Calculated properties

| Compound | Symmetry | System | Functional | Remark | Result |
|---|---|---|---|---|---|
| Hf$_2$PbSrO$_6$ | P4/mmm | - | SevenNet-0 (machine-learned potential) | - | C$_{44}$ 71.32 GPa; Hill-averaged Poisson ratio 0.278; speed of sound (longitudinal, polycrystalline) 5.709 km/s; transverse sound velocity v$_t$ of the polycrystalline aggregate 3.168 km/s; Debye temperature derived from elastic moduli 433.2 K |
| HgPbSe2 | P4/mmm | - | DFT (r2SCAN) | doubtful: it includes the strain energy of another functional's geometry | E$_{form}$ -0.35 eV/atom |
| IrRu$_2$ | C2/c | - | DFT (LDA) | - | mean Ir-site bond distance (CN = 12) 2.662 Å |
| Pd$_3$Rb$_2$Se$_4$ | Fddd | - | PET-MAD-S 1.6 (machine-learned potential) | - | volume per atom 27.3 Å^3/atom |
| ordered SnS$_{0.5}$Se$_{0.5}$ | - | sheet | DFT-PBEsol | - | in-plane ⟨Y$_{2D}$⟩ 37.08 N/m |
| ordered Al$_{0.5}$Ga$_{1.5}$O$_3$ | R3 | +3% biaxial strain in the (0001) plane, other dimensions held | r2SCAN+D3(BJ) | - | electron band mass 0.25 mₑ |
| Co4GeSi3 | Pm | - | DFT-PBE | - | density of states within about 0.2 eV of the Fermi energy 0.430 states/eV per atom; spin polarization near the Fermi level -21.71 %; largest local magnetic moment (spin contribution) 0.403 μB |
| PbLiKN$_2$ | P-4m2 | - | DFT-PBEsol | doubtful: it includes the strain energy of another functional's geometry | E$_{form}$ 0.24 eV/atom |